First-principles data

HfO2(-111) (monoclinic, hydroxylated, 2.3 terminal OH nm⁻² + 2.3 bridging OH nm⁻²), surface O atom (bonded to 3 Hf, and to Hf of the adsorbate; 1.2 Å below the adsorbate-free surface's top heavy atom) beside the adsorbed product of the step O-Hf(NEtMe)3* + O3 → O-Hf(NEtMe)2(NMeCHMe-OOOH)* (earlier: Hf(NEtMe)4 binds at O-H and loses NEtMe as HNEtMe), coverage 0.76 per nm² by r2SCAN+rVV10 (remark: the product may have lower forms) → O-Hf bond length (min) 2.19 Å, longest O–Hf bond length 2.31 Å, length of the O-Hf bond to the adsorbed species 2.17 Å